DFT results

With SCAN+rVV10, we obtain for PdNb2S4Se2 (space group C2/m) a V/N of 20.3 Å^3/atom. With r2SCAN, we obtain for Na2ZnSnTe4 (space group I-4) (remark: doubtful) an effective mass of electrons of 1.05 m_e. With PBEsol, we obtain for Cs2WO2S2 (space group C2/c) (remark: without LO-TO splitting) a top zone-centre optical mode of 887 cm⁻¹. With BEEF-vdW, we obtain for YTi5Al4 (space group P4/mmm) a ΔEf of -0.23 eV/atom. Calculations on BeCdSn2Sb2As2 (space group Fmm2) with MACE-MPA-0 (machine-learned potential) yield a V/N of 28.6 Å^3/atom. With PBEsol, we obtain for MgPb3Sn2S6 (space group P3m1) a V/N of 23.7 Å^3/atom. Calculations on Pd3PtAg2S6 (space group P-3m1) with r2SCAN yield a V/N of 18.6 Å^3/atom. With HSE06, we obtain for NbWRu6Si4 (space group I4/mmm) (pressurized to 6 GPa) a softest optical mode frequency at q = 0 (negative if unstable) of -26.16 cm⁻¹. Calculations on YPt5Al2 (space group I4/mmm) with HSE06 yield a softest optical mode frequency at q = 0 (negative if unstable) of 74.96 cm⁻¹. With r2SCAN+SOC, we obtain for BaRuCoAs2 (space group I-4m2) a V/N of 20.5 Å^3/atom. With r2SCAN, we obtain for B19 TiPt (space group Pmma) (remark: without LO-TO splitting) a top zone-centre optical mode of 256 cm⁻¹. Calculations on ordered Ba0.5Sr0.5CaSn (space group Pmn21) with LDA yield a ΔEf of -0.81 eV/atom. Calculations on Ca6Ge2O (space group Fm-3m) with SG4 yield a V/N of 24.0 Å^3/atom. Calculations on ZrNi6Al (space group P4/mmm) (-3% biaxial strain in the (110) plane) with MACE-MPA-0 (machine-learned potential) yield a V/N of 11.9 Å^3/atom. Calculations on Ge5Si (space group Imm2) with rev-vdW-DF2 yield a V/N of 23.5 Å^3/atom. Calculations on Au5Sn2 (space group P4/mmm) with PBEsol yield a softest optical mode frequency at q = 0 (negative if unstable) of 39.05 cm⁻¹, an ab-plane electron-phonon resistivity at 300 K of 21.30 micro-ohm cm, an e-ph resistivity at 300 K (I ∥ c) of 34.47 micro-ohm cm, a total EPC strength λ of 0.712 and an electronic mean free path at T = 300 K of 5.821 nm.